crystal  space group  system  theory  remark  result
Cu3Ta7O19  P-1  temperature: 300  r²SCAN+U  -  phonon thermal conductivity κ_ph in the direction where it is highest, from the Boltzmann equation with r2SCAN+U at 300 K 2.82 W/m-K; orientation-averaged κ_ph at 300 K with all elements monoisotopic (Boltzmann transport, r2SCAN with a Hubbard U correction) 2.51 W/m-K; four-phonon contribution to the total scattering rate of heat-carrying phonons at 300 K (BTE, r2SCAN+U) 10.0 %; phonon mean free path at 50% cumulative lattice thermal conductivity at 300 K (BTE, r2SCAN+U) 3.7 nm; BTE-calculated LTC along the a axis at 300 K using r2SCAN+U 2.18 W/m-K; b-axis lattice thermal conductivity κ_l at T = 300 K from Boltzmann transport theory at the r²SCAN+U level 2.49 W/m-K
Cu4Mg3MoO8  R-3m  temperature: 300, grain: 50  r²SCAN+U  -  phonon thermal conductivity κ_ph in the direction where it is highest, from the Boltzmann equation with r2SCAN+U at 300 K 3.67 W/m-K; orientation-averaged κ_ph at 300 K with all elements monoisotopic (Boltzmann transport, r2SCAN with a Hubbard U correction) 3.23 W/m-K; four-phonon contribution to the total scattering rate of heat-carrying phonons at 300 K (BTE, r2SCAN+U) 20.7 %; phonon mean free path at 50% cumulative lattice thermal conductivity at 300 K (BTE, r2SCAN+U) 5.0 nm; BTE-calculated LTC along the a axis at 300 K using r2SCAN+U 2.93 W/m-K; b-axis lattice thermal conductivity κ_l at T = 300 K from Boltzmann transport theory at the r²SCAN+U level 2.93 W/m-K
O3-NaVO₂  -  temperature: 300  r²SCAN+U  without scattering by spins  phonon thermal conductivity κ_ph in the direction where it is highest, from the Boltzmann equation with r2SCAN+U at 300 K 14.31 W/m-K; orientation-averaged κ_ph at 300 K with all elements monoisotopic (Boltzmann transport, r2SCAN with a Hubbard U correction) 11.94 W/m-K; BTE-calculated LTC along the a axis at 300 K using r2SCAN+U 14.30 W/m-K; b-axis lattice thermal conductivity κ_l at T = 300 K from Boltzmann transport theory at the r²SCAN+U level 13.88 W/m-K; c-axis lattice thermal conductivity at 300 K from the Boltzmann transport equation with r2SCAN+U 8.37 W/m-K
Pr₂Cu₂O₅  Pbam, orthorhombic  temperature: 300  r²SCAN+U  without scattering by spins  phonon thermal conductivity κ_ph in the direction where it is highest, from the Boltzmann equation with r2SCAN+U at 300 K 3.14 W/m-K; orientation-averaged κ_ph at 300 K with all elements monoisotopic (Boltzmann transport, r2SCAN with a Hubbard U correction) 2.42 W/m-K; BTE-calculated LTC along the a axis at 300 K using r2SCAN+U 2.07 W/m-K; b-axis lattice thermal conductivity κ_l at T = 300 K from Boltzmann transport theory at the r²SCAN+U level 1.98 W/m-K; c-axis lattice thermal conductivity at 300 K from the Boltzmann transport equation with r2SCAN+U 3.14 W/m-K
CsNiO₂  P-1, triclinic  temperature: 300  r²SCAN+U  without scattering by spins  phonon thermal conductivity κ_ph in the direction where it is highest, from the Boltzmann equation with r2SCAN+U at 300 K 10.15 W/m-K; orientation-averaged κ_ph at 300 K with all elements monoisotopic (Boltzmann transport, r2SCAN with a Hubbard U correction) 4.27 W/m-K; BTE-calculated LTC along the a axis at 300 K using r2SCAN+U 0.87 W/m-K; b-axis lattice thermal conductivity κ_l at T = 300 K from Boltzmann transport theory at the r²SCAN+U level 1.30 W/m-K; c-axis lattice thermal conductivity at 300 K from the Boltzmann transport equation with r2SCAN+U 10.15 W/m-K
BaNiO2  Cmcm  temperature: 300  r²SCAN+U  -  phonon thermal conductivity κ_ph in the direction where it is highest, from the Boltzmann equation with r2SCAN+U at 300 K 11.96 W/m-K; orientation-averaged κ_ph at 300 K with all elements monoisotopic (Boltzmann transport, r2SCAN with a Hubbard U correction) 6.14 W/m-K; four-phonon contribution to the total scattering rate of heat-carrying phonons at 300 K (BTE, r2SCAN+U) 13.7 %; phonon mean free path at 50% cumulative lattice thermal conductivity at 300 K (BTE, r2SCAN+U) 9.7 nm; BTE-calculated LTC along the a axis at 300 K using r2SCAN+U 2.85 W/m-K; b-axis lattice thermal conductivity κ_l at T = 300 K from Boltzmann transport theory at the r²SCAN+U level 2.88 W/m-K
VF2  Pmn21  temperature: 300  r²SCAN+U  without scattering by spins  phonon thermal conductivity κ_ph in the direction where it is highest, from the Boltzmann equation with r2SCAN+U at 300 K 14.44 W/m-K; orientation-averaged κ_ph at 300 K with all elements monoisotopic (Boltzmann transport, r2SCAN with a Hubbard U correction) 7.71 W/m-K; BTE-calculated LTC along the a axis at 300 K using r2SCAN+U 14.44 W/m-K; b-axis lattice thermal conductivity κ_l at T = 300 K from Boltzmann transport theory at the r²SCAN+U level 3.34 W/m-K; c-axis lattice thermal conductivity at 300 K from the Boltzmann transport equation with r2SCAN+U 5.33 W/m-K
Mg3NiO4  Pm-3m  temperature: 300, grain: 20  r²SCAN+U  without scattering by spins  phonon thermal conductivity κ_ph in the direction where it is highest, from the Boltzmann equation with r2SCAN+U at 300 K 39.01 W/m-K; orientation-averaged κ_ph at 300 K with all elements monoisotopic (Boltzmann transport, r2SCAN with a Hubbard U correction) 41.12 W/m-K; BTE-calculated LTC along the a axis at 300 K using r2SCAN+U 39.01 W/m-K; b-axis lattice thermal conductivity κ_l at T = 300 K from Boltzmann transport theory at the r²SCAN+U level 39.01 W/m-K; c-axis lattice thermal conductivity at 300 K from the Boltzmann transport equation with r2SCAN+U 39.01 W/m-K
CuBe₃AlO₅  R3m, rhombohedral  temperature: 300, grain: 20  r²SCAN+U  -  phonon thermal conductivity κ_ph in the direction where it is highest, from the Boltzmann equation with r2SCAN+U at 300 K 110.54 W/m-K; orientation-averaged κ_ph at 300 K with all elements monoisotopic (Boltzmann transport, r2SCAN with a Hubbard U correction) 87.15 W/m-K; four-phonon contribution to the total scattering rate of heat-carrying phonons at 300 K (BTE, r2SCAN+U) 6.7 %; phonon mean free path at 50% cumulative lattice thermal conductivity at 300 K (BTE, r2SCAN+U) 51.7 nm; BTE-calculated LTC along the a axis at 300 K using r2SCAN+U 110.54 W/m-K; b-axis lattice thermal conductivity κ_l at T = 300 K from Boltzmann transport theory at the r²SCAN+U level 110.54 W/m-K
spinel MgCo₂O₄  -  temperature: 300  r²SCAN+U  -  phonon thermal conductivity κ_ph in the direction where it is highest, from the Boltzmann equation with r2SCAN+U at 300 K 68.60 W/m-K; orientation-averaged κ_ph at 300 K with all elements monoisotopic (Boltzmann transport, r2SCAN with a Hubbard U correction) 69.48 W/m-K; four-phonon contribution to the total scattering rate of heat-carrying phonons at 300 K (BTE, r2SCAN+U) 2.1 %; phonon mean free path at 50% cumulative lattice thermal conductivity at 300 K (BTE, r2SCAN+U) 216.2 nm; BTE-calculated LTC along the a axis at 300 K using r2SCAN+U 68.60 W/m-K; b-axis lattice thermal conductivity κ_l at T = 300 K from Boltzmann transport theory at the r²SCAN+U level 68.60 W/m-K
AlTiCl6  P-31m  temperature: 300, grain: 20  r²SCAN+U+rVV10  without scattering by spins  phonon thermal conductivity κ_ph in the direction where it is highest, from the Boltzmann equation with r2SCAN+U at 300 K 14.95 W/m-K; orientation-averaged κ_ph at 300 K with all elements monoisotopic (Boltzmann transport, r2SCAN with a Hubbard U correction) 5.64 W/m-K; BTE-calculated LTC along the a axis at 300 K using r2SCAN+U 0.79 W/m-K; b-axis lattice thermal conductivity κ_l at T = 300 K from Boltzmann transport theory at the r²SCAN+U level 0.79 W/m-K; c-axis lattice thermal conductivity at 300 K from the Boltzmann transport equation with r2SCAN+U 14.95 W/m-K
Cs₂Ni₂W₃O₁₂  P2₁3, cubic  temperature: 300  r²SCAN+U  without scattering by spins  phonon thermal conductivity κ_ph in the direction where it is highest, from the Boltzmann equation with r2SCAN+U at 300 K 0.77 W/m-K; orientation-averaged κ_ph at 300 K with all elements monoisotopic (Boltzmann transport, r2SCAN with a Hubbard U correction) 0.77 W/m-K; BTE-calculated LTC along the a axis at 300 K using r2SCAN+U 0.77 W/m-K; b-axis lattice thermal conductivity κ_l at T = 300 K from Boltzmann transport theory at the r²SCAN+U level 0.77 W/m-K; c-axis lattice thermal conductivity at 300 K from the Boltzmann transport equation with r2SCAN+U 0.77 W/m-K